Computed values

When the reaction Si-O + H2S → Si-SH + H-O of one molecule with one Si-O bond in fluorinated silicate glass (SiOF) containing 7 at.% F (Si$_{36}$F$_8$O$_{68}$ cell) (at one 1.63 Å bond picked for a low transition state, with the attacked Si bonded to 4 O, and the leaving O to 2 Si at an angle of 132° to the bond) is calculated with transition-state theory on r2SCAN+rVV10 (remark: not checked against measurements; the glass is a bond-switching model; the highest of 2 saddles; rough, as the saddle's unstable mode wasn't resolved; no tunnelling or back reaction), the log10 of the prefactor in s⁻¹ (including the zero-point term, 900 °C) is 10.7.
When the complex formed by a missing aluminum atom and a boron atom occupying an aluminum lattice site (VAl–BAl) in AlN (charge -3, C1 symmetry) is calculated with HSE06 at r2SCAN's lattice (remark: the structure may be metastable in r2SCAN), the bond length B-N (the shortest at the defect) is 1.511 Å.
We ran TASK on interstitial O near the a-Al$_2$O$_3$/a-InGa$_3$Zn$_2$O$_8$ interface (3.6 Å into the amorphous Al2O3 from interface 1, bonded to 1 Al + 1 O at charge +1, bonded to 4 Al at charge -2) (remark: one site in one model; shallow levels aren't counted) and found that its stable charge with the Fermi level at the VBM of amorphous InGa3Zn2O8 is 0.00 e and its stable charge with the Fermi level at the CBM of amorphous InGa3Zn2O8 is -2 e.
We ran PBEsol ΔSCF on r2SCAN+rVV10 geometries on an F atom (bonded to Ta; one of 2 alike) of intact adsorbed TaF5 on pristine (0001) facet of α-phase Al$_2$O$_3$ (coverage 0.73 per nm²) (remark: its lab check passed, but had no case like this) and found that its core-level F 1s binding energy (from the vacuum level of the adsorbate-free surface, calibrated to one measured line) is 689.88 eV.
When the band of the symmetric Mo-C stretch of CH bonded to two C and two Mo (mixed with the skeletal bend at CH bonded to two C and two Mo; Mo-C stretch of CH bonded to two C and Mo; one mode per cell) at the reacting site before the step C5H5* + H* → CpH (earlier: CpH dissociates at a bond to H) on clean Mo(110) surface (1.1 nm² cell) is calculated with r2SCAN+rVV10, the mean length of the stretching bonds is 2.376 Å, the Cartesian force constant between the bond's two atoms (along the bond) is 2.5 eV/Å² and the share of the named motion in the band is 31 %.
We ran HSE06 on r2SCAN geometries on an In atom (bonded to 5 O at 2.07 to 2.22 Å) in a-In-Ga-O (cation ratio In:Ga = 1:1) (defect-free, quenched sample 5) (remark: such values missed their lab check, which had only other elements; a learned potential made the glass) and found that its quadrupole coupling C_Q of ¹¹⁵In is 191 MHz.
When an interstitial S atom in the subsurface layers of the Al/Co-terminated CoAl(110) slab (1.5 S atoms/nm², most stable site 2.15 to 4.3 Å deep) is calculated with rev-vdW-DF2 (remark: this method missed its lab check on pure metals; magnetic, but relaxed without spin; metastable, as a structure with a displaced host atom lies lower), the absorption energy (S taken from gaseous H2S minus H2, negative if exothermic) is 4.27 eV and the energy relative to S on the surface is 6.38 eV.
When an O atom (neighbours Zn at 1.86 Å (which has 4 O), Zn at 1.90 Å (4 O), In at 2.09 Å (6 O); 2.34 Å from the defect) at interstitial H (charge -1; as H on metal; nearest metals In at 1.9 Å, In at 2.0 Å, Zn at 2.5 Å, Zn at 2.8 Å and In at 3.0 Å) in a-In-Zn-O (cation ratio In:Zn = 2:1) is calculated with r2SCAN (remark: such values missed their lab check; a learned potential made the glass; usually not the lowest form at this charge), the quadrupole coupling C_Q of ¹⁷O is 5.26 MHz and the field-gradient asymmetry η is 0.52.
When the gas-phase abstraction Si(CH3)3(N(CH3)2) + NH2 → Si(CH2)(CH3)2(N(CH3)2) + NH3 is calculated with PBE0-D3(BJ)//ωB97X-D3(BJ) (remark: the same calculation in ωB97M-V missed its lab check on activation energies), the activation enthalpy at 298 K (from separated reactants, doublet path) is 14.0 kJ/mol.
We ran r2SCAN+rVV10 on antipolar o-Hf$_{0.5}$Zr$_{0.5}$O$_2$ (Pbca) with 12.5% Al cation substitution compensated by 3.12% vacancies on the O sublattice (clamped to the polar phase's (111) plane at 0% biaxial strain, in its own lowest orientation, one quasi-random Hf14Zr14Al4O62 cell) and found that its volume per cation site is 32.68 Å³ and its mean in-plane stress (positive if tensile) is 2.4 GPa.
We ran HSE06 on a V_Ge center in the near-interface region of SiO$_2$-on-Si$_{0.75}$Ge$_{0.25}$(001) with Si$_{0.75}$Ge$_{0.25}$ strained in plane to Si (4.7 Å into the Si0.75Ge0.25 from interface 2, at a site bonded to 1 Ge + 3 Si) (remark: one site in one model; the defect moves or rebonds away from this site; not converged with the cell's size; this method missed its lab check; includes rebonding) and found that its vertical level above valence band of Si0.75Ge0.25 (charge -1 to -2) is 1.10 eV, its relaxation energy after the vertical transition (charge -1 to -2) is 0.29 eV, its vertical level above valence band of Si0.75Ge0.25 (charge -2 to -1) is 0.55 eV, its relaxation energy after the vertical transition (charge -2 to -1) is 0.26 eV and its mass-weighted displacement ΔQ between the charge states (-1/-2) is 3.9 amu^½ Å.
When the band of the antisymmetric C-H stretch of CH3 bonded to N (the higher in wavenumber of 2 such; 2 modes per cell) at the reacting site after the step SiMe3(NMe2) → SiMe3* + NMe2* on bare β-Ga2O3(010) (1.4 nm² cell) is calculated with PBEsol (remark: not checked against measurements; the product may have lower forms), the infrared intensity (per cell, field normal to the surface) is 2.1 km/mol.
We ran r2SCAN on a single water molecule incorporated molecularly or as two hydroxyl groups in amorphous indium gallium zinc oxide (In:Ga:Zn = 1:2:1) (at a site beside a void where it rests at charge 0 as two hydroxyls, with O bonded to Ga at 1.96 Å, Ga at 1.98 Å, and O bonded to In at 2.22 Å, In at 2.27 Å, In at 2.28 Å) (remark: a learned potential made the glass; not checked against measurements, and a related check on crystals missed; one site in one model; includes a lasting rearrangement of the glass) and found that its energy as two hydroxyls less that as the whole molecule is -0.68 eV.
When aqueous-phase Ge–O bond scission in the cluster model Ge(GeH$_3$)$_2$(OH)–OGeH$_3$ of native GeOx, etchant HCl (3 further explicit waters, etchant at 1 mol/L, its parts already together, associative path) is calculated with PBE0-D3(BJ)/SMD//B3LYP-D4 (remark: this method missed its lab check), the Gibbs energy of the reactant complex relative to the separated reactants (25 °C) is 3.9 kJ/mol, the Gibbs energy of the first transition state relative to the separated reactants (Ge-Cl forms and H transfer, 25 °C) is 19.9 kJ/mol, the Gibbs energy of the intermediate relative to the separated reactants (adduct, 25 °C) is 11.1 kJ/mol and the Gibbs energy of the product complex relative to the separated reactants (25 °C) is -7.6 kJ/mol.
We ran transition-state theory on RPBE//r2SCAN+rVV10 on the reaction Cl* + H* → HCl(g) (recombinative desorption) at two bonded surface atoms (Al-Cl and Sb-H) on otherwise clean (110)-oriented AlSb surface (1.61 nm² cell) (remark: r2SCAN+rVV10 missed its lab check on barriers) and found that its log10 of the rate constant of crossing the barrier in s⁻¹ (400 °C) is 3.6, its log10 of the rate constant of crossing the barrier in s⁻¹ (550 °C) is 5.4 and its log10 of the rate constant of crossing the barrier in s⁻¹ (700 °C) is 6.6.
We ran r2SCAN+rVV10 on a wurtzite-type Al$_{0.86}$B$_{0.14}$N(0001) capacitor with Ti-terminated TiN(111) electrodes at zero bias (8 cation planes thick, ordered alloy with zigzag chains of the rarer cation, rock-salt TiN strained to fit the film, single domain) (remark: not checked against measurements; an interface reacted) and found that its out-of-plane polarization in the film's middle as a share of the bulk's is 102 %.